In2KClBr2(110) slab [I4/mmm], t_film = 9.6 Å; HLE16; calculated smallest direct gap 3.268 eV
Ga3In3SeTe5 [Cm], ultrathin sheet, 2-layer stack; HISS; calculated smallest direct gap 2.096 eV
KHgS [C2/m], (001) surface, 14.2 Å film; PBE0@PBE; calculated smallest direct gap 2.587 eV
AlInSe2(11-20) slab [R3m], t_film = 7.4 Å; PBEsol; calculated smallest direct gap 0.778 eV
PtLi2F6 [P4_2/mnm]; HISS; calculated smallest direct gap 6.002 eV
CaCs2Se2 [Ibam]; GW (G0W0 from r²SCAN); calculated smallest direct gap 4.073 eV
ZnHg2CdS4 [P3m1]; r²SCAN+rVV10; calculated smallest direct gap 0.502 eV
InGeTe3 [P-31m]; rVV10 (remark: doubtful: the gap is so narrow that the bands may be crossed or inverted); calculated smallest direct gap 0.388 eV
BiBa4I5(100) slab [Immm], t_film = 10.3 Å; BEEF-vdW; calculated smallest direct gap 0.697 eV
full-Heusler BiAuSr2(110) slab, t_film = 11.1 Å; r2SCAN; calculated smallest direct gap 0.709 eV
Ti2ZrHf2S10 [C2/m]; HSE06+D3(BJ); calculated smallest direct gap 1.343 eV
La2PAs(110) slab [P4/mmm], t_film = 9.1 Å; HSE06; calculated smallest direct gap 0.216 eV